Al2PbGeI2 in P3m1 was studied in PBE+D3, where its near-Fermi-level density of states (DOS, window half-width ≈ 0.2 eV) equals 0.295 states/eV per atom, its Voigt–Reuss–Hill shear modulus equals 9.45 GPa, its Young's modulus (Voigt–Reuss–Hill average) equals 25.34 GPa, its C11 equals 49.20 GPa, its C12 equals 32.83 GPa and its C13 equals 12.58 GPa.
Within PW91, tetragonal YInN2(1 1 0) surface in P4/mmm (4.8 Å thick film) (remark: doubtful) is found to have a near-Fermi-level density of states (DOS, window half-width ≈ 0.2 eV) of 0.097 states/eV per atom.
Ag2In in R-3m was studied in PW91, where its near-Fermi-level density of states (DOS, window half-width ≈ 0.2 eV) equals 0.331 states/eV per atom and its mean Fermi velocity ⟨vF⟩ equals 11.03 10⁵ m/s.
Within GGA-PBEsol, rhombohedral AgAl in R-3m is found to have a near-Fermi-level density of states (DOS, window half-width ≈ 0.2 eV) of 0.363 states/eV per atom.
The (11-20) surface of WC-type NbN in P-6m2 (8.9 Å film) was studied in LDA, where its near-Fermi-level density of states (DOS, window half-width ≈ 0.2 eV) equals 0.556 states/eV per atom.
Within RPBE, FeB-type HfSi(1 0 0) surface (6.9 Å thick film) is found to have a near-Fermi-level density of states (DOS, window half-width ≈ 0.2 eV) of 0.443 states/eV per atom.
The (110) surface of Fe3Co2Ni in P4/mmm (8.1 Å film) was studied in GGA-PBE, where its near-Fermi-level density of states (DOS, window half-width ≈ 0.2 eV) equals 0.714 states/eV per atom, its DOS spin polarization near EF equals -55.55 % and its maximum local spin moment equals 2.954 μB.
Within GGA-PBEsol, orthorhombic NiGe(0 0 1) surface (8.6 Å thick film) (remark: doubtful) is found to have a near-Fermi-level density of states (DOS, window half-width ≈ 0.2 eV) of 0.488 states/eV per atom.
Within GGA-PBE, cubic LiNiAl2(1 1 0) surface in Fm-3m (6.2 Å thick film) is found to have a near-Fermi-level density of states (DOS, window half-width ≈ 0.2 eV) of 0.422 states/eV per atom.
Within GGA-PBE, a (110)-oriented film of Au2Al (t ≈ 9 Å, outermost Al atoms replaced with Zn) (remark: doubtful) is found to have a near-Fermi-level density of states (DOS, window half-width ≈ 0.2 eV) of 0.301 states/eV per atom.
orthorhombic HfGe2(0 0 1) surface in Cmcm (5.6 Å thick film) was studied in r²SCAN, where its near-Fermi-level density of states (DOS, window half-width ≈ 0.2 eV) equals 0.487 states/eV per atom.
A (0001)-oriented film of Al (t ≈ 12 Å, outermost Al atoms replaced with Co) was studied in GGA-PBEsol (remark: doubtful), where its near-Fermi-level density of states (DOS, window half-width ≈ 0.2 eV) equals 0.896 states/eV per atom.
monoclinic TiNb2Al9(1 0 0) surface in C2/m (6.8 Å thick film) was studied in r2SCAN+rVV10, where its near-Fermi-level density of states (DOS, window half-width ≈ 0.2 eV) equals 0.594 states/eV per atom.
CsCl-type BeCo(1 1 0) surface (11.0 Å thick film) was studied in GGA-PBE, where its near-Fermi-level density of states (DOS, window half-width ≈ 0.2 eV) equals 1.033 states/eV per atom, its DOS spin polarization near EF equals -53.49 % and its maximum local spin moment equals 0.989 μB.
Within GGA-PBEsol, hexagonal NiFe(11-20) surface in P-6m2 (8.6 Å thick film) is found to have a near-Fermi-level density of states (DOS, window half-width ≈ 0.2 eV) of 0.929 states/eV per atom and a maximum local spin moment of 2.915 μB.
The (110) surface of W3Mo2 in C2/m (4.2 Å film) was studied in GGA-PBE, where its near-Fermi-level density of states (DOS, window half-width ≈ 0.2 eV) equals 1.024 states/eV per atom.
Within GGA-PBE, trigonal HfWVC3(11-20) surface in P3m1 (7.8 Å thick film) is found to have a near-Fermi-level density of states (DOS, window half-width ≈ 0.2 eV) of 0.447 states/eV per atom.
trigonal Ga2NAs in P3m1 was studied in PW91, where its near-Fermi-level density of states (DOS, window half-width ≈ 0.2 eV) equals 0.136 states/eV per atom.
orthorhombic TaW(0 1 0) surface in Cmmm (13.8 Å thick film) was studied in AM05, where its near-Fermi-level density of states (DOS, window half-width ≈ 0.2 eV) equals 0.859 states/eV per atom.
Within PBE+D3(BJ), a two-dimensional (2D) nanosheet of monoclinic NbSnS4 in P2/m (thickness of 2 layers) is found to have a near-Fermi-level density of states (DOS, window half-width ≈ 0.2 eV) of 0.434 states/eV per atom.
A two-dimensional (2D) nanosheet of monoclinic VSnS2Se2 in C2/m (thickness of 2 layers) was studied in PBE+D3(BJ), where its near-Fermi-level density of states (DOS, window half-width ≈ 0.2 eV) equals 0.496 states/eV per atom, its DOS spin polarization near EF equals 54.86 % and its maximum local spin moment equals 1.008 μB.
Within GGA-PBE, trigonal NiAuSn2(11-20) surface in P-3m1 (4.2 Å thick film) is found to have a near-Fermi-level density of states (DOS, window half-width ≈ 0.2 eV) of 0.432 states/eV per atom.
The (11-20) surface of SrPtZnGa in R3m (4.4 Å film) was studied in r2SCAN+SOC (remark: doubtful), where its near-Fermi-level density of states (DOS, window half-width ≈ 0.2 eV) equals 0.639 states/eV per atom.
A (001)-oriented film of ScN (t ≈ 14 Å, outermost Sc atoms replaced with Ti) was studied in WC, where its near-Fermi-level density of states (DOS, window half-width ≈ 0.2 eV) equals 0.320 states/eV per atom and its maximum local spin moment equals 0.000 μB.
orthorhombic ordered NbAs0.5P0.5(0 1 0) surface in Imm2 (5.2 Å thick film) was studied in GGA-PBEsol, where its near-Fermi-level density of states (DOS, window half-width ≈ 0.2 eV) equals 0.915 states/eV per atom.
Within GGA-PBE, triclinic CoCuAs4(1 1 0) surface in P-1 (11.6 Å thick film) is found to have a near-Fermi-level density of states (DOS, window half-width ≈ 0.2 eV) of 0.532 states/eV per atom.
A (001)-oriented film of CoAl (thickness: approx. 12 Å, indexing: ordered cell) was studied in GGA-PBEsol, where its near-Fermi-level density of states (DOS, window half-width ≈ 0.2 eV) equals 0.858 states/eV per atom, its DOS spin polarization near EF equals -23.49 % and its maximum local spin moment equals 0.528 μB.
A (10-10)-oriented film of Ru (t ≈ 12 Å, outermost Ru atoms replaced with Ni) was studied in GGA-PBEsol, where its near-Fermi-level density of states (DOS, window half-width ≈ 0.2 eV) equals 1.161 states/eV per atom.
rock-salt TiN(0 0 1) surface (6.3 Å thick film) was studied in WC, where its near-Fermi-level density of states (DOS, window half-width ≈ 0.2 eV) equals 0.387 states/eV per atom.
Cu3Au-type Pt3Zn was studied in GGA-PBE, where its near-Fermi-level density of states (DOS, window half-width ≈ 0.2 eV) equals 0.818 states/eV per atom and its mean Fermi velocity ⟨vF⟩ equals 4.618 10⁵ m/s.
The (100) surface of AgCuAl2 in Imm2 (5.8 Å film) was studied in GGA-PBE, where its near-Fermi-level density of states (DOS, window half-width ≈ 0.2 eV) equals 0.305 states/eV per atom.
Within GGA-PBEsol, rhombohedral HfTaSi2 in R-3m is found to have a near-Fermi-level density of states (DOS, window half-width ≈ 0.2 eV) of 0.539 states/eV per atom and a mean Fermi velocity ⟨vF⟩ of 4.730 10⁵ m/s.